1. gaseous In(OMe)3, name: trimethoxoindium: binary-encounter-Bethe (BEB) theory on G0W0 levels//ωB97X-D3(BJ) (remark: not checked against measurements) electron-impact ionisation rate coefficient for Maxwellian electrons at kT = 2 eV 3.8e-16 m³/s, electron-impact ionisation rate coefficient for Maxwellian electrons at kT = 3 eV 3.2e-15 m³/s, electron-impact ionisation rate coefficient for Maxwellian electrons at kT = 5 eV 2.2e-14 m³/s, electron-impact ionisation rate coefficient for Maxwellian electrons at kT = 10 eV 1.2e-13 m³/s
2. a-InGaZnO (In:Ga:Zn = 2:3:1), Ga atom (bonded to 5 O; 2.82 Å from the defect) at interstitial H (charge +1; as a hydroxyl; nearest metals Ga at 2.4 Å, Ga at 2.6 Å, In at 2.7 Å, Ga at 2.8 Å and Ga at 3.0 Å): LAK on r²SCAN geometries (remark: such values missed their lab check; a learned potential made the glass) C_Q (e²qQ/h) of ⁷¹Ga 10.6 MHz
3. monoclinic HfO2, N-Sn pair (N_{i}–Sn_{Hf}), lowest-energy configuration for each charge state: DD-r²SCAN (remark: not checked against measurements) V_rel (q = -1, EF = VBM) 3.5 Å3, relaxation volume in charge state -1 with the Fermi level at the conduction band minimum 2.3 Å3, linear strain dependence of the formation energy under in-plane biaxial tension on (001), defect charge -1, Fermi level pinned at the valence band edge -141 meV/%, dE^f/dε under [100] uniaxial tension, charge state -1, EF = EV -44 meV/%
4. otherwise H-saturated Ge(001)(2×1), reaction SiHCl3(g) → SiHCl2* + Cl* (dissociative adsorption; SiHCl2 goes to the Ge atom and Cl to the Sn atom) at the two atoms of one dimer (bare Ge and bare Sn), surface supercell of 2.56 nm²: rev-vdW-DF2//r²SCAN+rVV10 (remark: r2SCAN+rVV10 missed its lab check on barriers) Ea from the adsorbed state 0.68 eV, transition state energy with respect to the isolated reactants 0.28 eV, activation energy of the reverse reaction 1.41 eV, max(Ej − Ei) over all states i and later states j of the reaction path 0.68 eV
5. GaN (P63mc), Ca on Ga's site at the threading screw (c-type) dislocation, Burgers vector [0001], line along [0001], lowest core structure found, one defect per 10.4 Å of line: HSE06 on r²SCAN geometries (remark: not checked against measurements) most stable charge state at the dislocation core with the Fermi level at mid-gap 0.00 e, most stable charge state in the bulk with the Fermi level at mid-gap -1 e, charge transition level ε(+1/0) at the dislocation core, relative to the bulk VBM 1.59 eV, charge transition level ε(0/-1) at the dislocation core, relative to the bulk VBM 1.81 eV, (+1/0) transition level above the bulk valence band maximum for the defect in bulk material 0.03 eV, (0/-1) transition level above the bulk valence band maximum for the defect in bulk material 0.25 eV
6. the gas-phase ligand exchange MoHF5 + SiH4 → MoH2F4 + SiH3F: ωB97X-D3(BJ) Mo–F bond distance (reacting bond, first reactant) 1.83 angstrom, Mayer bond order of the first reactant's reacting molybdenum–fluorine bond 0.94, Mo Hirshfeld charge (first reactant) 1.06 e, length of the reacting Si–H bond in the second reactant 1.48 angstrom, Mayer's bond order for the reacting silicon-hydrogen bond in the second-listed reactant 0.96, Hirshfeld charge of the silicon atom in the second reactant 0.29 e
7. α-Al2O3, O-Y pair (O_{i}–Y_{Al}), charge -1, spin 1/2, about C1 symmetry, nucleus: Al with 7 O at 1.85 to 2.13 Å, 2.0 Å from the atom with the most spin: r²SCAN on HSE06 geometries (remark: this charge is never the stable one) ²⁷Al nuclear quadrupole coupling constant (NQCC) 2.83 MHz, atomic spin population (Voronoi partitioning) -0.006 electrons
8. polar Pca2₁ ZrO2 with cation-site fractions of 6.25% Ba and 12.5% Ta, fully relaxed, single Zr26Ta4Ba2O64 SQS: DFT (LDA) (remark: not checked against measurements) Hill average of the bulk modulus, KH 198 GPa, Hill shear modulus, GH 97 GPa
9. ScAl (#221), Ir diffusing by the vacancy mechanism, Al sublattice, paired with V_Al, rich limits at the elemental references or the onset of spontaneous vacancy formation, other compounds not considered: DFT (r2SCAN) (remark: this method missed its lab check; the whole cell distorts, so it may depend on the cell's size; an upper bound; diffusion in real samples may be far faster) Ea for diffusion, equilibrium cv, Sc-rich 3.03 eV, Ea for diffusion, equilibrium cv, Al-rich 4.01 eV
10. 4H-SiC (#186), P-C pair (P_{Si}–C_{Si}), kk configuration on Si sites, total magnetic moment 1 μ_B for q = 0 and 0 μ_B for q = -1: DD-r²SCAN (remark: one charge is never the lowest (negative U); such values missed their lab check) vertical photoionisation energy for electron release from charge state -1 1.25 eV, vertical photoluminescence energy for hole capture at charge -1 2.26 eV
11. hexagonal La2O3, substitutional Sc on the La site, charge 0, atom: O with 5 La at 2.51 to 2.75 Å and 1 Sc at 3.23 Å, 3.2 Å from the defect: HSE06 ΔSCF on r²SCAN geometries (remark: such values missed their lab check) O 1s binding energy shift with respect to the corresponding site in the pristine bulk -0.18 eV, O 1s core-level shift with respect to the site-averaged pristine bulk value -0.45 eV
12. non-crystalline Hf2Si2O5N2, reaction Hf-O + H2 → Hf-H + H-O of one molecule with one Hf-O bond, one scissile bond of 2.21 Å selected for a low-lying transition state, with 6 O around the target Hf and 3 Hf around the leaving O, whose other bonds are at 99° and 137° to it: PBE0-D3(BJ) on r²SCAN+rVV10 geometries (remark: a learned potential made the glass; the attacked bond doesn't fully break; a higher saddle may lie on the way) calculated Eg(Γ) at the transition state 4.90 eV